crystal & symmetry & case & functional & result \\
\hline
At4CsRb2Tl & R-3m, no. 166 & - & r²SCAN+rVV10 & incompressibility 13 GPa \\
Al2MgSe4 & Pm, no. 6 & - & hybrid DFT (HSE06) & computed E_gap 2.13 eV \\
Fe12Ga5GeV6 & Pmmm, no. 47 & (011)-oriented surface & DFT (r2SCAN) & electron work function 4.08 eV \\
Cs3F8Mo & I-42m, no. 121 & - & r²SCAN+U+rVV10 & ΔE_f -2.95 eV per atom \\
B3Pd7 & P6_3mc, no. 186 & - & r²SCAN+DMFT at 600 K with a fixed double counting, paramagnetic & E_g (DMFT, paramagnetic) 0.0 eV; DMFT mass enhancement 1.03; Sommerfeld constant per formula unit calculated within DMFT 7.1 mJ/(mol K²); largest instantaneous local magnetic moment along one axis from DMFT 0.78 μ_B; maximum persistent local magnetic moment along one axis in the paramagnetic state (DMFT) 0.02 μ_B \\
In3C2 & P-1 & - & DFT (r2SCAN) & density ρ 6.00 g/cc; D(E_F) 0.27 per eV per atom \\
O4SiTl4 & I4_1/a, no. 88 & - & DFT (r2SCAN) & computed E_gap 2.62 eV \\
B3Ti7 & P2_1/m, no. 11 & - & DFT (r2SCAN) & density ρ 4.57 g/cc; energy relative to the most stable decomposition products 13 meV/atom; E_coh 5.66 eV per atom; D(E_F) 0.52 per eV per atom \\
Na2MgAs2 & P4/mbm & - & r²SCAN+rVV10 & density ρ 3.30 g/cc; E_coh 2.58 eV per atom; D(E_F) 0.092 per eV per atom \\
CrMoN4Y & Imm2, no. 44 & - & DFT (r2SCAN) & largest site-resolved magnetic moment 2.20 μ_B; volume magnetization μ_0M 0.00 T; magnitude of the spin polarization at the Fermi level 0.00 %; energy change from FM to the most stable non-FM ordering -79 meV per magnetic atom \\
Al5CoCuFe3 & Pm, no. 6 & - & DFT (r2SCAN) & incompressibility 129 GPa \\
Cr2PoTe2 & C2/c, no. 15 & - & DFT (r2SCAN) & largest site-resolved magnetic moment 3.45 μ_B; volume magnetization μ_0M 0.54 T; magnitude of the spin polarization at the Fermi level 68 %; energy change from FM to the most stable non-FM ordering 25 meV per magnetic atom \\